Computed values

When the (111) surface of damiaoite (PtIn$_{2}$) (11.2 Å thin film) is calculated with DFT (PBEsol), the work function φ is 3.92 eV.
When the (11-20) surface of NbS (niobium sulfide) (space group #187) (9.8 Å thin film) is calculated with optB88-vdW, the work function φ is 4.42 eV.
We ran RPBE on Ti$_{2}$GeSi$_{3}$ (100) (space group #5) (4.2 Å thin film) and found that its work function φ is 3.97 eV.
When Ni$_{2}$GeSi (010) (space group #26) (16.9 Å thin film) is calculated with DFT (PBEsol), the work function φ is 4.47 eV.
We ran DFT (PBEsol) on Si$_{2}$C (001) (space group #227) (6.1 Å thin film) and found that its work function φ is 3.86 eV.
We ran r2SCAN meta-GGA on Ni (111) (6.1 Å thin film) (remark: doubtful) and found that its work function φ is 4.83 eV. As measured, it has a work function of 5.22 eV (fcc, single crystal, (111) face, thermionic emission).
We ran DFT (PBE) on MnP-type VS (001) (5.7 Å thin film) and found that its work function φ is 4.45 eV.
We ran DFT (PBE) on the (110) surface of NbO (niobium oxide) (space group #221) (16.8 Å thin film) and found that its work function φ is 3.28 eV.